W3Mo22S47 (P31m)
functional: r2SCAN+rVV10
volume: 17.9 Å³/atom

PbTlPt24Ni6 (P4/mmm)
functional: DFT-r2SCAN
volume: 15.1 Å³/atom

TaLu3O7 (P-1)
functional: DFT-r2SCAN
volume: 12.7 Å³/atom

HfAgCsTe3 (Cmcm)
functional: r2SCAN+rVV10
volume: 32.9 Å³/atom

ordered Ga0.5Al1.5O3 (P-1)
functional: DFT-r2SCAN
volume: 9.6 Å³/atom

BeCN2 (P-1)
functional: DFT-r2SCAN
volume: 9.6 Å³/atom

RaAc9Sb6Te3Se (P4/mmm)
functional: r2SCAN+rVV10
volume: 38.3 Å³/atom

Cu4Te2SCl (I-42m)
functional: DFT-r2SCAN
volume: 21.4 Å³/atom

Bi8Rh5 (C2/m)
functional: r2SCAN+rVV10
volume: 23.6 Å³/atom

Ba23PbB8O24P8 (P3m1)
functional: DFT-r2SCAN
volume: 22.3 Å³/atom

CaAl2Te3S (R3m)
functional: DFT-r2SCAN
volume: 31.3 Å³/atom

Ba2CdS2F2 (P42/nmc)
functional: DFT-r2SCAN
volume: 23.3 Å³/atom

Rb2HgH4 (Fddd)
functional: r2SCANh
volume: 21.9 Å³/atom

La5Ca4Ge10 (Cmmm)
functional: DFT-r2SCAN
volume: 25.6 Å³/atom

Nb8LaO14 (Pbam)
functional: DFT-r2SCAN
volume: 12.3 Å³/atom

Nb3TiO4 (P-3m1)
functional: DFT-r2SCAN
volume: 10.8 Å³/atom